Computed values

1. Co3Ni2 (11-20) in R-3m, rhombohedral, 6.1 Å thick layer: PBEsol work function φ 4.6 eV
2. CaYAgAl (110) in F-43m, cubic, 12.8 Å thick layer: PBEsol work function φ 3.4 eV
3. Cu8Sn (001) in I4/mmm, tetragonal, 5.6 Å thick layer: r²SCAN+D3(BJ) work function φ 4.5 eV
4. Fe6CoPd5 (001) in Immm, orthorhombic, 11.2 Å thick layer: PBEsol work function φ 4.7 eV
5. NiGe4 (101) in P4/nbm, tetragonal, 7.6 Å thick layer: WC work function φ 4.3 eV
6. TiNb2Cu (110) in P4mm, tetragonal, 4.6 Å thick layer: PBEsol work function φ 4.4 eV
7. LaTaGe (100) in P4/nmm, tetragonal, 4.0 Å thick layer: PBEsol work function φ 3.1 eV
8. TaPd (110) in P4/mmm, tetragonal, 5.9 Å thick layer: PBEsol work function φ 4.4 eV